At the rev-vdW-DF2 level, SiH2I adsorbed on the PF3-precovered Si-terminated Mo3Si(110) surface (3.7 PF3/nm²) (surface cell area 1.35 nm²) shows a shortest bond from adsorbate Si to surface Mo of 2.48 Å, a shortest bond from adsorbate Si to surface Si of 2.56 Å, a shortest bond from adsorbate H to surface Mo of 1.78 Å, a longest Si-H bond length within the adsorbate of 1.83 Å and a Si-I bond length within the adsorbate of 2.59 Å.

At the rev-vdW-DF2 level, SiH3SiH2 adsorbed on Mo(321) already carrying 6.3 I adatoms per square nanometre (surface cell area 1.11 nm²) (remark: the layer rearranges into a higher form than its reference, and a lower one may exist; an adsorbate has partly split) shows a shortest bond from adsorbate Si to surface Mo of 2.47 Å, a shortest bond from adsorbate H to surface Mo of 1.84 Å, a longest Si-H bond length within the adsorbate of 1.69 Å and a Si-Si bond length within the adsorbate of 2.82 Å.